| crystal | symmetry | system | theory | remark | result |
|---|---|---|---|---|---|
| GdCuO2 | No. 194 | - | HSE06+SOC | - | calculated electronic band gap 3.82 eV |
| Hf3TaC2N2 | No. 65 | - | r²SCAN | - | average volume per atom 11.7 Å3/atom |
| ScSb2Se2S2Br | No. 12 | uniaxial [010] strain of +2% | r2SCAN+D3(BJ) | - | strain-induced change in total energy 2.493 meV per atom; uniaxial normal stress (compression negative) 1.596 GPa |
| Cd3ZnSe3Te | No. 156 | - | r2SCAN-L | - | average volume per atom 29.1 Å3/atom |
| Hf2ReS3Te3 | No. 156 | - | HSE06 | doubtful: it includes the strain energy of another functional's geometry | heat of formation -0.84 eV/atom |
| Cd2Zn2S3Se | No. 35 | - | Stillinger-Weber (force field) | - | softest optical mode frequency at q = 0 (negative if unstable) 120.0 cm-1 |
| ZnIn4N4S | R3m | - | PET-OMat-S (machine-learned potential) | - | bulk modulus B0 107 GPa |
| Ti3V3Mo2WCo3 | Imm2 | - | r²SCAN | - | average volume per atom 13.5 Å3/atom |
| Zr2MoPt | No. 225 | - | LDA | - | density of states N(E) averaged over approximately EF ± 0.2 eV 0.451 states/eV per atom; average vF 4.474 10⁵ m/s |
| Ca4AgAu3P4 | Imm2 | - | r²SCAN | - | density of states N(E) averaged over approximately EF ± 0.4 eV 0.138 states/eV per atom; highest Γ-point phonon frequency of the simulation cell 323.7 cm-1; energy of mixing ΔE_mix (reference states: CaAuP and CaAgP, both in space group P63/mmc) 2.904 meV per atom |
| HfSTe | P3m1 | - | LDA | - | density of states N(E) averaged over approximately EF ± 0.2 eV 0.278 states/eV per atom |
| Y2GaAlC | No. 123 | - | PBEsol | - | bulk modulus B0 98 GPa |